Computed values

| crystal | system | theory | remark | result |
|---|---|---|---|---|
| CH₃OH* dissociation into CH₂OH* + H* on the Ru(101̄5) surface at an acac coverage of 1.8 nm⁻² | 1.69 nm² cell, acac: acetylacetonate | rev-vdW-DF2 | this method missed its lab check on clean surfaces' barriers | E_a from the adsorbed reactant 0.85 eV; reverse activation energy relative to the separately adsorbed products 0.99 eV |
| BH₃* dissociation into BH₂* + H* on the Rh(211) surface at an acac coverage of 1.7 nm⁻² | 1.78 nm² cell, acac: acetylacetonate | rev-vdW-DF2 | this method missed its lab check on clean surfaces' barriers | E_a from the adsorbed reactant 0.08 eV |
| reaction Ir(MeCp)(chd)* → Ir(cyclo[C(CH2)CHCHCHCH])(chd)* + H* on Ir(111) precovered with 5.6 CO per nm² | 1.61 nm² cell, chd: 1,3-cyclohexadiene | RPBE//rev-vdW-DF2 | includes a transfer of charge that depends on the cell, and is probably overstated; the reactant is unbound in this method, so this means little | E_a from the adsorbed reactant 1.12 eV |
| the reaction Mo((CH3)3CN)2(N(CH3)2)2* → Mo((CH3)3CN)2(CH3NCH2)(N(CH3)2)* + H* on Mo(321) precovered with 16.2 B per nm² | 1.67 nm² cell | r²SCAN+rVV10//rev-vdW-DF2 | the same calculation in rev-vdW-DF2 missed its lab check on clean surfaces' barriers; an adsorbed state may be short-lived; the barrier may be far too high, as the path may not begin at the reactant's lowest pose; only an estimate, as no saddle converged | E_a from the adsorbed reactant 1.65 eV |